First-principles data

Nb3Si2B2 in Immm; DFT-r2SCAN; elastic shear modulus 138 GPa; elastic modulus (E) 344 GPa
Hf2Ni4Cu in C2/m; DFT-r2SCAN; elastic shear modulus 57 GPa; elastic modulus (E) 155 GPa
Mn3NTe in Pm-3m; DFT-r2SCAN; elastic shear modulus 32 GPa; elastic modulus (E) 85 GPa
Ta8WRe3Au12 in P4mm; DFT-r2SCAN; elastic shear modulus 73 GPa; elastic modulus (E) 196 GPa